DFT results

formula  symmetry  functional  electronic DOS in a window of about ±0.2 eV centered on the Fermi energy [states/eV per atom]
MgAg₄Sn  F4̄3m  OFR2  0.165
Si₂TiS₃Se₃  P3m1  DFT-LDA  0.105